DFT results

compound, case, functional, remark, result
a-SiO2 with a surface OH coverage of 4.1 per nm², "1,2-ethanedithiol adsorbed, A = 1.45 nm² per cell", optB88-vdW//r2SCAN+rVV10, not checked against measurements; one patch of a glass that a learned potential made; the slab has a lower form, "molecular adsorption energy, E(surface + molecule) − E(surface) − E(molecule) -1.08 eV"
aqueous [Bi(C2H5O7P2)(OH)(H2O)4]⁻, "distorted pentagonal bipyramidal, singlet, ligand bound by 2 phosphoryl O, protonated at alcohol O and phosphoryl O; ligand, in any protonation state: 1-hydroxyethane-1,1-diphosphonate", B3LYP-D4/C-PCM with no outer waters, -, shortest bond length from Bi to the ligand's phosphoryl O 2.259 Å; longest bond length from Bi to the ligand's phosphoryl O 2.310 Å; d(Bi–OH) 2.147 Å; shortest Bi–OH2 bond length 2.634 Å; longest Bi–water bond distance 2.888 Å